Cd4SeTe3 (P3m1), -2% biaxial strain in the (0001) plane; bond-order (force field); elastic strain energy: 6.071 meV atom⁻¹; average in-plane normal stress (+ tensile, − compressive): -1.463 GPa